Q: What does MACE-MPA-0 (machine-learned potential) give for ScCoPd (Imma)?
A: The heat of formation is -0.48 eV/atom.

Q: What does r2SCAN give for Cd2AsH (P4/mmm)?
A: The heat of formation is 0.14 eV/atom.

Q: What does PBEsol give for In2GeSiO7 (Cm) (remark: doubtful: it includes the strain energy of another functional's geometry)?
A: The heat of formation is -1.98 eV/atom.

Task: estimate the PBE result for AgCu2Al (F-43m).
Answer: heat of formation -0.09 eV/atom

Q: What does PBEsol give for Heusler Ni2MnSb?
A: The heat of formation is -0.12 eV/atom.

Task: estimate the PW91 result for BiSb3Si4O14 (R-3m) (remark: doubtful: it includes the strain energy of another functional's geometry).
Answer: heat of formation -1.77 eV/atom

Q: What does PBE+D3(BJ) give for K6CdTe4 (P63mc) (remark: doubtful: it includes the strain energy of another functional's geometry)?
A: The heat of formation is -0.98 eV/atom.

Task: estimate the r2SCAN result for a freestanding sheet of ZrSnSe4.
Answer: heat of formation -0.92 eV/atom